Simulation summary

Calculations on a freestanding (111)-oriented monoclinic Hf₀.₅Zr₀.₅O₂ (P21/c) thin film with a thickness of 6 cation layers (Hf/Zr planar ordering, bare, 2 Gd_Hf and 1 V_O per 49 Å² cell, dopants in the central layers) with r2SCAN+rVV10 (remark: not checked against measurements) yield a dissolution energy of bixbyite Gd₂O₃ with displaced host cations forming monoclinic HfO₂ of 0.680 eV per Gd and a magnitude of the change in the vacuum-level step ΔE_vac due to doping of 0.25 eV.
Calculations on a freestanding (110)-oriented rutile TiO₂ (P42/mnm) film 6 cation layers thick (bare 2×1 supercell of 38 Å² with 2 Gd substituting for Ti and 1 O vacancy, dopants in cation layer 2 from the surface) with LDA on r2SCAN+rVV10 geometries (remark: not checked against measurements) yield a solution energy (taking up bixbyite Gd2O3 and giving off rutile TiO2) of 0.491 eV per Gd and a doping-induced change in the vacuum level difference (dopant-side surface minus opposite surface) of 0.30 eV.